First-principles data

| crystal | space group | functional | result |
|---|---|---|---|
| Hf-Zr-Rh compound HfZrRh$_{2}$ | Cmcm, orthorhombic | r2SCAN | mean Bader charge (Hf) 1.67 e; mean Bader charge (Zr) 1.63 e; mean Bader charge (Rh) -1.65 e |
| Ba$_{6}$BiBr$_{3}$Se$_{2}$ | C2/m, monoclinic | r2SCAN+rVV10 | mean Bader charge (Ba) 1.29 e; mean Bader charge (Bi) -1.85 e; mean Bader charge (Se) -1.54 e; mean Bader charge (Br) -0.94 e |
| Na3PaU2S6 | C2/m | r2SCAN | mean Bader charge (Na) 0.87 e; mean Bader charge (Pa) 2.05 e; mean Bader charge (U) 1.82 e; mean Bader charge (S) -1.38 e |
| Cs2InPu3O12 | C2/m | r2SCAN+U | mean Bader charge (Cs) 0.93 e; mean Bader charge (In) 2.05 e; mean Bader charge (Pu) 2.74 e; mean Bader charge (O) -1.01 e |
| Mg2NiPd9 | P4/mmm | r2SCAN | mean Bader charge (Mg) 1.62 e; mean Bader charge (Ni) 0.38 e; mean Bader charge (Pd) -0.40 e |
| NiPtNbO6 | P42nm | r2SCAN+U | mean Bader charge (Ni) 1.42 e; mean Bader charge (Pt) 1.88 e; mean Bader charge (Nb) 2.88 e; mean Bader charge (O) -1.03 e |
| La5AuGe2 | I4/mcm | r2SCAN | mean Bader charge (La) 1.09 e; mean Bader charge (Au) -1.98 e; mean Bader charge (Ge) -1.74 e |
| Nb-V-Ru compound Nb$_{3}$VRu | C2/m, monoclinic | r2SCAN | mean Bader charge (Nb) 0.29 e; mean Bader charge (V) 0.43 e; mean Bader charge (Ru) -1.31 e |